- cubic diamond (C), substitutional Os (Os_C), charge -1, spin 1/2, about C3v symmetry, nucleus: Os with 12 C at 1.82 to 2.59 Å, part of the defect and with the most spin: HSE (remark: transition-metal guests' couplings missed their lab check; the orbital term is left out, and may be large; the isotropic part lacks core polarization; in a test radical the isotropic part was over 25% off the all-electron value) axial ¹⁸⁹Os hyperfine coupling b (A∥ = a + 2b) 168 MHz